Simulation summary

r2SCAN predicts that silicon migration along a Σ5 [001](210) symmetric tilt grain boundary of bcc-Mo (remark: this method missed its lab check; may depend on the cell's width) has an activation energy including any defect formation (along [1-20]) of 3.86 eV, an activation energy in the easiest direction minus the bulk's of -1.39 eV and an activation energy in the easiest direction minus the bulk's, plus the segregation energy of -2.79 eV. r2SCAN gives Si diffusion along the Σ3 (111)[1-10] symmetric tilt grain boundary in fcc Ir (remark: this method missed its lab check) an activation energy including any defect formation (along [1-10]) of 2.81 eV, an activation energy including any defect formation (along [11-2]) of 2.81 eV, an activation energy in the easiest direction minus the bulk's of -0.41 eV and an activation energy in the easiest direction minus the bulk's, plus the segregation energy of -0.53 eV. r2SCAN predicts that Al diffusion along the coincidence-site-lattice interface between Rh(111) and β-Si₃N₄(0001) (commensurate 25:3 interface supercell, rotated 30°, Si₃N₄ strained 2%/2%) (remark: this method missed its lab check; an idealized interface) has an activation energy including any defect formation (along [-101]) of 2.59 eV, an activation energy including any defect formation (along [1-21]) of 2.59 eV, an activation energy in the easiest direction minus the bulk's of -0.87 eV and an activation energy in the easiest direction minus the bulk's, plus the segregation energy of -1.23 eV. r2SCAN predicts that Zn diffusion along the Σ5 (210)[001] symmetric tilt grain boundary in fcc Rh (remark: this method missed its lab check) has an activation energy including any defect formation (along [001]) of 1.77 eV, an activation energy including any defect formation (along [1-20]) of 2.24 eV, an activation energy in the easiest direction minus the bulk's of -1.71 eV and an activation energy in the easiest direction minus the bulk's, plus the segregation energy of -1.96 eV. r2SCAN predicts that Ti diffusing along the (20-21)[1-210] STGB of hcp Ru (remark: this method missed its lab check) has an activation energy including any defect formation (along [1-210]) of 3.13 eV, an activation energy including any defect formation (along [10-1-4]) of 4.51 eV, an activation energy in the easiest direction minus the bulk's of -1.93 eV and an activation energy in the easiest direction minus the bulk's, plus the segregation energy of -2.42 eV. PBEsol gives Cl diffusion along the coincidence interface of Mo(001) with TiN(001) (commensurate 8:9 interface supercell, rotated 45°, TiN strained -0.7%/-0.7%) (remark: the same calculation in r2SCAN missed its lab check; an idealized interface) an activation energy including any defect formation (along [010]) of 2.50 eV, an activation energy including any defect formation (along [-100]) of 2.50 eV, an activation energy in the easiest direction minus the bulk's of -0.66 eV and an activation energy in the easiest direction minus the bulk's, plus the segregation energy of -3.45 eV.